Calculated properties

Formula  Symmetry  Case  Method  Remark  C_Q(¹⁴N) [MHz]  Local spin population from Voronoi analysis [electrons]
β-silicon nitride  -  silicon–oxygen complex (Si_N–O_N), charge -1, spin 1/2, on the N site with 3 Si at a mean 1.74 Å and the N site with 3 Si at a mean 1.74 Å, about C1 symmetry, nucleus: N with 3 Si at 1.65 to 1.75 Å, 1.75 Å from the atom with the most spin  r2SCAN on HSE06 geometries  -  -1.91  0.038
w-aluminum nitride  -  osmium incorporated on the aluminum sublattice, charge +2, spin 1/2, about Cs symmetry, nucleus: N with 3 Al at 1.95 to 1.96 Å and 1 Os at 2.01 Å, 2.01 Å from the atom with the most spin  r2SCAN on HSE06 geometries  -  2.56  0.058
wurtzite gallium nitride  -  scandium–arsenic complex (Sc_Ga–As_N), charge +2, spin 1, about Cs symmetry, nucleus: N with 4 Ga at 1.91 to 1.97 Å, 3.23 Å from the atom with the most spin, mean of 4 alike  r2SCAN on HSE06 geometries  -  -0.43  0.098
magnesium oxide  Fm3̄m, No. 225  vacancy–nitrogen complex (V_O–N_O), charge +2, spin 1/2, about C2 symmetry, nucleus: N with 6 Mg at 2.07 to 2.22 Å, part of the defect and with the most spin  r2SCAN on HSE06 geometries  -  6.25  0.775
h-boron nitride  P6₃/mmc, No. 194  silicon–beryllium complex (Si_B–Be_B), at the measured lattice, charge -1, spin 1/2, about C1 symmetry, nucleus: N with 1 B at 1.40 Å, 1 Be at 1.57 Å and 1 Si at 1.66 Å, 1.66 Å from the atom with the most spin  r2SCAN on HSE06 geometries  this charge is never the stable one  -2.07  0.096
ordered Hf₀.₅Zr₀.₅O₂  Pc, No. 7  yttrium–nitrogen complex (Y_Hf–N_O), polar orthorhombic phase, Hf and Zr in alternate (001) planes, charge +3, spin 1/2, on the O site with 2 Hf and 1 Zr at a mean 2.11 Å, about C1 symmetry, nucleus: N with 2 O at 1.33 to 1.35 Å, 2 Zr at 2.26 to 2.74 Å and 1 Y at 2.34 Å, part of the defect and with the most spin  r2SCAN on HSE06 geometries  -  4.88  0.524
polar orthorhombic hafnium oxide  Pca2₁, No. 29  hydrogen–nitrogen complex (Hᵢ–N_O), charge -1, spin 1/2, on the O site with 3 Hf at a mean 2.10 Å, about C1 symmetry, nucleus: N with 1 H at 1.02 Å and 3 Hf at 2.09 to 2.24 Å, part of the defect, 3.46 Å from the atom with the most spin  r2SCAN on HSE06 geometries  this charge is never the stable one; the electron may be partly the host's own  2.59  0.001